Computed values

* Ca4Al2N, (110) film, thickness ≈ 8 Å, indices referred to the ordered cell, Ba substituted for the outermost Ca: HSE06 calculated energy gap 0.0 eV